Computed values

Al3N2As (P63mc), neutral interstitial H (H_i), 48-atom cell, from the pure elements | r2SCAN+SOC | ΔEf: 0.43 eV
La2Pt3Zn4In (P-4m2), neutral La self-interstitial (La_i), 30-atom cell, from the pure elements | MS-PBEl (remark: doubtful: it includes the strain energy of another functional's geometry) | ΔEf: 2.92 eV
InGaAs2 (P-4m2), neutral In-on-Ga antisite, 32-atom cell, from the pure elements | PET-OMat-S (machine-learned potential) | ΔEf: 0.19 eV
Ca4MgAg3 (P4/mmm), neutral Ca vacancy, 32-atom cell, from the pure elements | PET-MAD-S 1.6 (machine-learned potential) | ΔEf: 0.76 eV
ordered Mg0.5Cd0.25Hg0.25Te (I-4), neutral missing Mg atom (v_Mg) (site 2 of 2), 32-atom cell, from the pure elements | vdW-DF-cx (remark: doubtful: it includes the strain energy of another functional's geometry) | ΔEf: 3.61 eV
Ga3SiCN3 (Pm), neutral antisite N on the Ga sublattice (N_Ga) (site 1 of 3), 32-atom cell, from the pure elements | MS-B86bl (remark: doubtful: it includes the strain energy of another functional's geometry) | ΔEf: 6.58 eV
Pt5Al (P-62m), neutral Al vacancy, 36-atom cell, Al-rich | MACE-MPA-0 (machine-learned potential) | ΔEf: 3.62 eV
YScGa (P4/nmm), neutral antisite Ga on the Y sublattice (Ga_Y), 24-atom cell, from the pure elements | r²SCAN | ΔEf: 1.27 eV